First-principles data

| Formula | System | Theory | Remark | IR intensity per cell with the field normal to the surface [km/mol] |
|---|---|---|---|---|
| α-cristobalite SiO₂(101) with a single-silanol density of 4.9 nm⁻² | band of the torsion of OH bonded to Si (one mode per cell) at the reacting site after the step O-HfCl(OH)2* + H2O → O-Hf(OH)3* + HCl (earlier: HfCl4 binds at O-H and loses Cl as HCl, then H2O replaces the grafted group's Cl with OH, releasing HCl (twice)), simulation cell of 1.6 nm² | DFT (PBEsol) | not checked against measurements; the product may have lower forms | 17 |